Crystal	Space group	Case	Theory	Remark	Result
tmm adsorbed on Si-terminated tetragonal MoSi2(112)	-	tmm: trimethylenemethane	RPBE//rev-vdW-DF2	the same calculation in rev-vdW-DF2 missed its lab check	ΔE$_{form}$ (ref. CH$_{4}$(g) and H$_{2}$(g)) 3.95 eV
InGaZnO$_{4}$ quenched into the amorphous state at 270 K ps⁻¹	-	O atom (bonded to 3 Ga; 2.90 Å from the defect) at an O vacancy (charge 0; the missing O was bonded to 1 Ga and 2 Zn; nearest metals Ga at 1.5 Å, Zn at 1.7 Å, Zn at 1.9 Å, Ga at 2.7 Å and Ga at 2.7 Å)	DFT (r2SCAN)	not checked against measurements; a learned potential made the glass; includes a lasting rearrangement of the glass; with the core hole its sign may differ	initial-state oxygen 1s core-electron binding energy minus its mean value in the film without defects 0.14 eV; initial-state O 1s core-level binding energy shift relative to the same atom in the defect-free structure 0.01 eV
wurtzite Al0.75Sc0.25N with Y on 12.5% of the cation sites	-	stress-free, one quasi-random Al30Sc12Y6N48 cell, single domain	DFT-PBEsol	not checked against measurements	C11 264 GPa; C12 145 GPa; C13 126 GPa; C33 183 GPa; C44 91 GPa
gaseous CF3CF=CHF	-	name: (Z)-1,2,3,3,3-pentafluoropropene	r2SCAN-D4//ωB97X-D3(BJ)	not checked against measurements; the ion is twisted about the double bond; the ion is at best metastable	E(neutral) − E(anion) at the anion's equilibrium geometry 1.56 eV
conversion of aqueous [Pb(NH$_{3}$)$_{2}$(H$_{2}$O)$_{2}$]²⁺ to [Pb(NH$_{3}$)$_{3}$(H$_{2}$O)$_{2}$]²⁺ by uptake of one NH$_{3}$	-	-	r2SCAN-D4/SMD//B3LYP-D4 with 12 explicit outer waters	the same calculation in ωB97M-V/SMD missed its lab check; the method's mean absolute error on like measurements is 1.9 log units	log10 of the complex formation constant at 25 °C 2.1
TiSi	Pnma, no. 62	stoichiometric crystal	r2SCAN + transition-state theory with r2SCAN vibrations	this method missed its lab check on diffusion in compounds; leaves out a mechanism that could be faster; a lower path may exist	E$_{a}$ of the formula-unit net-transport diffusivity (not tracer) at 300 °C, ∥ b 5.14 eV; log10[D$_{f}$.u. (cm² s⁻¹)] for net mass transport, not tracer diffusion, at 100 °C, ∥ b -69.0; log10[D$_{f}$.u. (cm² s⁻¹)] for net mass transport, not tracer diffusion, at 300 °C, ∥ b -44.8; log10[D$_{f}$.u. (cm² s⁻¹)] for net mass transport, not tracer diffusion, at 400 °C, ∥ b -38.1; pre-exponential factor of the net-transport (non-tracer) diffusion coefficient of whole formula units along the b axis 2 cm²/s; b-axis activation volume for net diffusive transport of whole formula units (not tracer diffusion) 1.42 atomic volumes
TS for inward diffusion of H at Al-terminated RuAl(100)	-	the most weakly bound atom of an adsorbed layer of 9.8 H atoms/nm² (7 per cell), with the others left on the surface, between its most stable site on the surface and that up to 2.15 Å deep	rev-vdW-DF2	-	frequency ν of the softer of the two H vibrations perpendicular to the diffusion path, host held fixed 1366 1/cm; H vibrational frequency (higher of two transverse modes, frozen lattice) 1969 1/cm
gas-phase dissociative electron attachment e⁻ + GeMeBr → GeMe⁻ + Br	-	-	B2GP-PLYP-D3(BJ)//ωB97X-D3(BJ)	not checked against measurements	thermochemical threshold at 0 K 2.83 eV
bixbyite In$_{2}$O$_{3}$	-	K$_{i}$ defect	r2SCAN with HSE06 band edges	a lower state may be missing	upper limit of the stable charge-state range 1 e; lowest thermodynamically stable charge state 0.00 e
decomposition of surface-bound CH$_{3}$C(O)CHC(CH$_{2}$)O to surface-bound CH$_{3}$C(O)CHCCH$_{2}$ and oxygen adatom on Mo(321)	-	-	harmonic transition-state theory on r2SCAN+rVV10//rev-vdW-DF2	the same calculation in rev-vdW-DF2 missed its lab check on barriers	log10 of the forward rate constant in s⁻¹ at 200 °C 5.2; log10 of the forward rate constant in s⁻¹ at 300 °C 6.7; log10 of the forward rate constant in s⁻¹ at 400 °C 7.8; log10 of the reverse rate constant in s⁻¹ at 300 °C, per site at unit coverages -5.6
gas-phase dissociative electron attachment e⁻ + GeMeEt → GeEt⁻ + CH3	-	-	B2GP-PLYP-D3(BJ)//ωB97X-D3(BJ)	not checked against measurements	thermochemical threshold at 0 K 1.88 eV
gaseous SnH2(CO)	-	name: carbonyldihydridotin	binary-encounter-Bethe (BEB) theory on Hartree-Fock orbitals with an ωB97M-V threshold	not checked against measurements	⟨σ$_{ion}$ v⟩ for Maxwellian electrons at kT_e = 2 eV 5.9e-16 m³/s; ⟨σ$_{ion}$ v⟩ for Maxwellian electrons at kT_e = 3 eV 3.5e-15 m³/s; ⟨σ$_{ion}$ v⟩ for Maxwellian electrons at kT_e = 5 eV 1.7e-14 m³/s; ⟨σ$_{ion}$ v⟩ for Maxwellian electrons at kT_e = 10 eV 7e-14 m³/s
gaseous MoOBr3	-	name: tribromooxomolybdenum	binary-encounter-Bethe (BEB) theory on Hartree-Fock orbitals with an ωB97M-V threshold	not checked against measurements; its ionization threshold is unsure; Hartree-Fock's electronic state may differ from DFT's	⟨σ$_{ion}$ v⟩ for Maxwellian electrons at kT_e = 2 eV 3.5e-16 m³/s; ⟨σ$_{ion}$ v⟩ for Maxwellian electrons at kT_e = 3 eV 3.1e-15 m³/s; ⟨σ$_{ion}$ v⟩ for Maxwellian electrons at kT_e = 5 eV 2.2e-14 m³/s; ⟨σ$_{ion}$ v⟩ for Maxwellian electrons at kT_e = 10 eV 1.1e-13 m³/s
amorphous In-Ga-Zn oxide (In:Ga:Zn = 1:1:4)	-	O atom (bonded to 3 In and 1 Zn; 3.14 Å from the defect) at an O vacancy (charge 0; the missing O was bonded to 2 In and 2 Zn; nearest metals In at 1.8 Å, In at 2.2 Å, Zn at 2.4 Å, Zn at 3.0 Å and Zn at 3.4 Å)	DFT (r2SCAN)	such values missed their lab check; a learned potential made the glass; it may ionize in a larger cell	oxygen-17 quadrupolar coupling C_Q 2.68 MHz; quadrupolar asymmetry 0.69
reaction Hf(NH)Cl$_{4}$* + H* → Hf(NH)Cl$_{3}$* + HCl* on the Hf/N-terminated HfN(100) surface	-	-	harmonic transition-state theory on r2SCAN+rVV10//rev-vdW-DF2	the same calculation in rev-vdW-DF2 missed its lab check on barriers; the program warned about an electronic state; only an estimate, as no saddle converged; a reactant or product has no intact minimum	log10 of the forward rate constant in s⁻¹ at 200 °C, per site at unit coverages -19.9; log10 of the forward rate constant in s⁻¹ at 300 °C, per site at unit coverages -14.0; log10 of the forward rate constant in s⁻¹ at 400 °C, per site at unit coverages -9.9
β-Ga$_{2}$O$_{3}$	-	(v$_{O}$–H$_{i}$) defect complex, on the O site with 3 Ga neighbours at a mean 1.91 Å, net spin 0 μB at charge +3 and 1 μB at charge +2, in a metastable form at charge +3	HISS	it has rearranged away from the named sites; one charge is never the lowest (negative U); the pair isn't bound at some charges; one vibration describes it poorly; the host also self-traps holes; such barriers missed their lab check, and real ones can be far lower	classical barrier for hole capture at charge state +2 (configuration-coordinate diagram) 0.35 eV